Simulation summary

When TiVPd₂Si₄ (space group P4/mmm) is calculated with optB86b-vdW (remark: doubtful: it includes the strain energy of another functional's geometry), the E_form is -0.41 eV atom⁻¹. We ran DFT-PBEsol on CaAgGa₃ (space group I4̄m2) and found that its E_form is -0.40 eV atom⁻¹. We ran PET-OMat-S (machine-learned potential) on PtAl₄Si (space group P4/mmm) and found that its E_form is -0.48 eV atom⁻¹. We ran DFT (r2SCAN) on Cd₂HgS₂Te (space group I4̄m2) and found that its E_form is -0.51 eV atom⁻¹.